Computed values

- aqueous cleavage of the Si-O bond of Si(CH3)-O at a corner of the cage Si4O6, whose other corners bear H (a cluster model of a low-k organosilicate) by HF, plus 3 explicit H2O, etchant conc. 1 M, proceeding associatively: LC-ωPBE-D3(BJ)/SMD//B3LYP-D4 (remark: this method missed its lab check; in ωB97M-V/SMD it lies below a neighboring minimum, so is no barrier from that side) ΔG(TS2, Si–O cleavage + 2 H transfers) vs. separated reactants at 25 °C 48.5 kJ/mol
- aqueous cleavage of the Si-O bond of Si(OH)3-OAs(OH)2 (a cluster model of arsenic-doped oxide) by water, model with 3 extra explicit waters, reacting associatively in pure water: ωB97M-V/SMD//B3LYP-D4 (remark: this method missed its lab check; in ωB97M-V/SMD it lies below a neighboring minimum, so is no barrier from that side) G(TS2) − G(separated reactants) for H transfer at 25 °C 76.7 kJ/mol
- wet-etch step in which aqueous HF and H3O⁺ together break the Ge-O bond of the SiGe oxide model Ge(OH)3-OSiH3, microsolvated by 3 additional H2O, c(preassociated etchant) = 1 mol/L, associative path: r2SCAN-D4/SMD//B3LYP-D4 (remark: this method missed its lab check; in ωB97M-V/SMD it lies below a neighboring minimum, so is no barrier from that side) G(TS2) − G(separated reactants) for H transfer at 25 °C 11.9 kJ/mol
- aqueous cleavage of the B-O bond of B(OH)2-OSi(OH)3 (a cluster model of borosilicate glass) by water (helped by NH4⁺), plus 3 explicit H2O, etchant conc. 1 M, proceeding associatively: ωB97M-V/SMD//B3LYP-D4 (remark: this method missed its lab check; in ωB97M-V/SMD it lies below a neighboring minimum, so is no barrier from that side) G(TS2) − G(separated reactants) for H transfer at 25 °C 47.5 kJ/mol
- aqueous cleavage of the Si-O bond of Si(CH2NH2)(OH)2-OSiH3 (a cluster model of a low-k film or a silane's monolayer) by HF with H3O⁺, microsolvated by 3 additional H2O, c(preassociated etchant) = 1 mol/L, associative path: PBE0-D3(BJ)/SMD//B3LYP-D4 (remark: this method missed its lab check; in ωB97M-V/SMD it lies below a neighboring minimum, so is no barrier from that side) G(TS2) − G(separated reactants) for H transfer at 25 °C -57.5 kJ/mol
- acid hydrolysis of the Si–N bond in the silicon nitride cluster model Si(NH2)2F-NH2 by H3O⁺ in aqueous solution, plus 3 explicit H2O, etchant conc. 1 M, proceeding associatively: PBE0-D3(BJ)/SMD//B3LYP-D4 (remark: this method missed its lab check; in ωB97M-V/SMD it lies below a neighboring minimum, so is no barrier from that side) G(TS2) − G(separated reactants) for H transfer at 25 °C -21.3 kJ/mol, free energy of the third transition state (2 hydrogen transfers) relative to the isolated reactants at 25 °C -30.3 kJ/mol
- attack of water on silicon (modeled by the Si(SiH3)3-H cluster), aided by HF(aq), with rupture of the Si–H bond, plus 3 explicit H2O, etchant conc. 1 M, proceeding associatively: ωB97M-V/SMD//B3LYP-D4 (remark: this method missed its lab check; in ωB97M-V/SMD it lies below a neighboring minimum, so is no barrier from that side) Gibbs free energy ΔG at 25 °C of the second transition state, in which the Si–H bond breaks and hydrogen is transferred, referenced to infinitely separated reactants 127.2 kJ/mol
- cleavage of the Sn–O bond in the tin-oxo resist model cluster Sn(CH3)(OH)2-OSn(OH)2CH3 by aqueous HCl, with 3 extra waters treated explicitly, 1 mol L⁻¹ preassembled etchant, metal first coordinates the incoming group: r2SCAN-D4/SMD//B3LYP-D4 (remark: this method missed its lab check; the vibrations don't confirm a saddle; includes the metal's uptake of water; the metal may hold too few waters; forms with a further bridge, which can be much lower, were left out) ΔG of TS2 vs. separated reactants (Sn–O cleavage, 25 °C) -49.7 kJ/mol
- H3O⁺-assisted cleavage of the Si–O bond by H3PO4 in water for the Si(OSiH3)3-OH cluster model of SiO2, microsolvated by 3 additional H2O, c(preassociated etchant) = 1 mol/L, associative path: ωB97M-V/SMD//B3LYP-D4 (remark: this method missed its lab check; in ωB97M-V/SMD it lies below a neighboring minimum, so is no barrier from that side) ΔG of TS2 vs. separated reactants (Si–O cleavage, 25 °C) 51.1 kJ/mol
- hydrolytic Si–O cleavage facilitated by aqueous F⁻ in a Si(OH)2F-OSiH3 cluster representing SiO2, plus 3 explicit H2O, etchant conc. 1 M, proceeding associatively: ωB97M-V/C-PCM//B3LYP-D4 (remark: this method missed its lab check; in ωB97M-V/SMD it lies below a neighboring minimum, so is no barrier from that side; the vibrations don't confirm a saddle) G(TS2) − G(separated reactants) for H transfer at 25 °C 34.3 kJ/mol
- the aqueous cleavage of the Si-Ge bond of SiH(GeH3)(SiH3)-GeH3 (a cluster model of SiGe) by HF2⁻, 3 further explicit waters, etchant at 1 mol/L, associative path: PBE0-D3(BJ)/SMD//B3LYP-D4 (remark: this method missed its lab check; no saddle was found, so a constrained structure stands in for it) ΔG of TS2 vs. separated reactants (Si–Ge cleavage, 25 °C) 102.0 kJ/mol
- acid hydrolysis of the Ge–O bond in the GeO2 cluster model GeCl3-OGeH3 by aqueous H3O⁺, plus 3 explicit H2O, etchant conc. 1 M, proceeding associatively: PBE0-D3(BJ)/SMD//B3LYP-D4 (remark: this method missed its lab check; in ωB97M-V/SMD it lies below a neighboring minimum, so is no barrier from that side) G(TS2) − G(separated reactants) for H transfer at 25 °C 60.2 kJ/mol, Gibbs energy ΔG of transition state 3 (hydrogen transfer step) with respect to infinitely separated reactants at 25 °C 59.9 kJ/mol
- aqueous cleavage of the B-O bond of [B(OH)F2-OSiH3]⁻ (a cluster model of borosilicate glass) by water (helped by H3PO4), 3 additional explicit water molecules, 1 M etchant, dissociative pathway: ωB97M-V/SMD//B3LYP-D4 (remark: this method missed its lab check; no saddle was found, so a constrained structure stands in for it; in ωB97M-V/SMD it lies below a neighboring minimum, so is no barrier from that side) ΔG(separated reactants → transition state 2) for forming the B–O bond at 25 °C 55.4 kJ/mol
- Si–Ge bond cleavage in SiF3-GeH3 (a cluster model of SiGe) by OH⁻ in aqueous solution, plus 3 explicit H2O, etchant conc. 1 M, proceeding associatively: ωB97M-V/SMD//B3LYP-D4 (remark: this method missed its lab check; in ωB97M-V/SMD it lies below a neighboring minimum, so is no barrier from that side) Gibbs free energy change from the isolated reactants to the second transition state (involving 2 H transfers) at 25 °C 16.9 kJ/mol, Gibbs energy of the hydrogen-transfer transition state TS5 referenced to infinitely separated reactants at 25 °C -44.5 kJ/mol
- aqueous cleavage of the Al-O bond of Al(OH)2(H2O)-OAl(OH)2(H2O) (a cluster model of Al2O3) by oxalic acid, explicit solvation by 3 further H2O, 1 mol dm⁻³ etchant, mechanism in which the metal first coordinates the new ligand: r2SCAN-D4/SMD//B3LYP-D4 (remark: this method missed its lab check; no saddle was found, so a constrained structure stands in for it; includes the metal's uptake of water; the metal may hold too few waters; forms with a further bridge, which can be much lower, were left out) ΔG(separated reactants → transition state 2) for forming the Al–O bond at 25 °C -27.8 kJ/mol
- the aqueous cleavage of the Si-Si bond of SiH-Si across the dimer of a nine-atom cage cut from Si(100) and capped with H (a cluster model of silicon) by HF2⁻, 3 further explicit waters, etchant at 1 mol/L, associative path: ωB97M-V/C-PCM//B3LYP-D4 (remark: this method missed its lab check; no saddle was found, so a constrained structure stands in for it) ΔG_TS2 (Si-Si breaking, T = 25 °C, relative to the free reactants) 69.3 kJ/mol